{"formula": "IrZnGa4", "sg": "I4/mcm", "case": "neutral Zn vacancy, 24-atom cell, from the pure elements", "xc": "PBEsol", "E_form [eV]": 0.90}
{"formula": "Al2 Cu4 Sc1 Zn1", "sg": "P4/mmm", "xc": "HSE12s", "density of electronic states g(E) within roughly 0.4 eV on either side of the Fermi level [states/eV per atom]": 0.286}
{"formula": "Cd5 Te6 Zn1", "sg": "R3", "case": "Se_Te (site 3 of 4), 1/12 substitution", "xc": "B3LYP", "remark": "doubtful", "calculated width of the largest electronic gap close to EF [eV]": 1.841}
{"formula": "Ta2Ru3", "sg": "I4/mmm", "xc": "OFR2", "density of electronic states g(E) within roughly 0.4 eV on either side of the Fermi level [states/eV per atom]": 0.675}
{"formula": "Al3 As1 Ga3 Sb5", "sg": "P3m1", "case": "neutral Ga_Sb (site 1 of 5), cell size N_atoms = 36", "xc": "LDA", "calculated E_gap (HOMO-LUMO) [eV]": 0.000}
{"formula": "Ag2 Al4 Ga1 (11-20) surface", "sg": "R-3m", "case": "film 7.5 angstroms in thickness", "xc": "HSE06", "remark": "doubtful: it includes the strain energy of another functional's geometry", "surface energy σ [J/m²]": 0.82}
{"formula": "Cd1 Te3 Zn2", "sg": "Cmc2_1", "case": "neutral H_i, 36-atom supercell, elemental reference states", "xc": "LDA", "remark": "doubtful: it includes the strain energy of another functional's geometry", "E_form [eV]": 1.50}
{"formula": "Ag8 In2 Sn1 (0 0 1) surface", "sg": "C2/m", "case": "film 12.7 angstroms in thickness", "xc": "r²SCAN+D3(BJ)", "density of electronic states g(E) within roughly 0.2 eV on either side of the Fermi level [states/eV per atom]": 0.328}